DFT results

reaction Ru(CH2CHCHCH2)(PhEt)* + O* → Ru(cyclo[C(CHCH3)CHCHCHCHCH])(CH2CHCHCH2)* + OH* on Ru(0001), PhEt: ethylbenzene by harmonic transition-state theory on rev-vdW-DF2 (remark: this method missed its lab check on barriers; the barrier may be too low, as DFT didn't follow the whole path) → 200 °C forward rate constant per site at unit coverages, log10(k/s⁻¹) -3.2, 300 °C forward rate constant per site at unit coverages, log10(k/s⁻¹) -0.4, 400 °C forward rate constant per site at unit coverages, log10(k/s⁻¹) 1.7, common logarithm of the rate constant of the back reaction in s⁻¹ per site, at 300 °C and unit coverages -5.4
surface step MoCl$_{5}$* + Si* → MoCl$_{4}$* + SiCl* on an Mo(110) slab carrying 10.7 preadsorbed Si atoms per nm², cell cross-section 1.12 nm^2 by harmonic transition-state theory on RPBE//rev-vdW-DF2 (remark: an adsorbed state may be short-lived; it may split as it lands; the saddle has no imaginary mode on a rigid slab; the barrier may be too low, as DFT didn't follow the whole path; DFT didn't follow the whole path; may be too fast, as any rise to the separated fragments isn't counted) → 200 °C forward rate constant per site at unit coverages, log10(k/s⁻¹) 2.3, 300 °C forward rate constant per site at unit coverages, log10(k/s⁻¹) 3.9, 400 °C forward rate constant per site at unit coverages, log10(k/s⁻¹) 5.0